Simulation summary

With PBEsol, we obtain for intermetallic CaIr2In7 (I4/mmm, tetragonal) a density of states within about 0.2 eV of the Fermi level of 0.542 states/eV per atom, a shear modulus (Hill average) of 30.61 GPa, a Young's modulus (Hill average) of 81.13 GPa, an elastic constant C11 of 129.0 GPa, an elastic constant C12 of 48.09 GPa and an elastic constant C13 of 60.95 GPa.
With rVV10, we obtain for C10H16N2O2 (P-1, triclinic) (at 1 GPa) (remark: doubtful: the cell isn't fully relaxed; without LO-TO splitting) a top optical phonon of 3331 cm-1.
Calculations on Mg3Cu2Zn2P4 (magnesium copper zinc phosphide) (P-3m1, trigonal) (-2.4% [11-20] uniaxial strain) with r2SCAN yield a mean transverse strain of 0.797 %.
With HSE06+D3, we obtain for Si2H2Cl4 (P21/c) a lattice constant a of 7.240 Å, a lattice constant b of 6.737 Å, a lattice constant c of 8.545 Å, a density of 1.654 g/cm³, a mean distance to the nearest neighbour of 1.758 Å and a β of the conventional cell of 105.5 °.
With LDA, we obtain for intermetallic Ru4Cu (I4/m, tetragonal) (+1.8% shear, axes [100] and [001]) a density of states within about 0.2 eV of the Fermi level of 1.274 states/eV per atom.
With optB86b-vdW, we obtain for intermetallic CuCoSn4 (I422, tetragonal) a density of states within about 0.2 eV of the Fermi level of 0.618 states/eV per atom.
With r2SCAN, we obtain for SrMnInP (strontium manganese indium phosphide) (P4/nmm, tetragonal) a volume of 25.1 Å³/atom.
With PBEsol, we obtain for Mg2ZnAs2 (magnesium zinc arsenide) (Ibam, orthorhombic) (+1.5% [001] uniaxial strain) an energy relative to the unstrained cell of 0.638 meV/atom and a uniaxial stress, positive in tension of 0.713 GPa.